Simulation summary

According to LDA, Ni2Ti2Li3O8 [C2/m, no. 12] has a maximum spin magnetic moment on a single atom of 1.445 μ_B.

According to PBEsol, VZrF6 [I4/mmm, no. 139] has a maximum spin magnetic moment on a single atom of 2.071 μ_B.